Task: estimate the DFT-PBEsol result for the step along [-12-10] (that of faces tilted towards (0001)) on the (10-11) surface of Co [P63/mmc] (unreconstructed, terrace ending in a close pair of planes, one layer high, from the vicinal (20-23) surface with terraces 10.0 Å wide, second lowest-energy edge termination in PBEsol, whose least coordinated atom is Co with 7 neighbours).
Answer: E<sub>step</sub>(unrelaxed) − E<sub>step</sub>(relaxed) per step period 68 meV, broken-bond count per step-edge repeat length (terrace contribution subtracted, neighbour cut-off 2.92 Å) 1.44, step-edge repeat length 2.45 angstrom and step height 1.87 angstrom